Formula	Symmetry	Case	Theory	Remark	Result
In2Al3As5	No. 8	(010) surface plane, 6.2 Å thick film	mBEEF	doubtful: it includes the strain energy of another functional's geometry	surface energy 0.72 J m⁻²
Cd3Zn3S4Se2	C2	(100) surface, 6.0 Å film	DFT-r2SCAN	-	surface energy 0.45 J m⁻²
WV3Se8	-	neutral vacancy on the vanadium sublattice (v_V) (site 3 of 3) in a sheet, calculated in a cell of 36 atoms	DFT-PBEsol	-	workfunction 5.31 eV
Cd2ZnS2Se	R3	I substituting for Se (next to 4 Cd), 1 in 4	DFT-r2SCAN	-	energy of substitution 1.61 eV
cubic Laves phase LaRh2	-	Ag dopant on a Rh site (Ag_Rh), 1 in every 16 substituted	DFT-PBEsol	doubtful: the average over energy may be far from the value at the Fermi level itself, and can even change the other way	density of states N(E) averaged over approximately EF ± 0.4 eV 0.613 states/eV per atom
AlGeTe3	-	neutral vacancy on the Ge sublattice (V_Ge) in a sheet, calculated in a cell of 40 atoms	HSEsol	doubtful	net spin magnetization integrated over the cell 2 μ_B
Ca2AlGeAs	P21/m	(010) surface, 16.9 Å film	PBEsol+D3(BJ)	-	ionization potential 3.70 eV
HfMoSn2Se8	No. 12	nanosheet, 1 ML	rVV10	not the ground state	formation energy per atom -0.40 eV per atom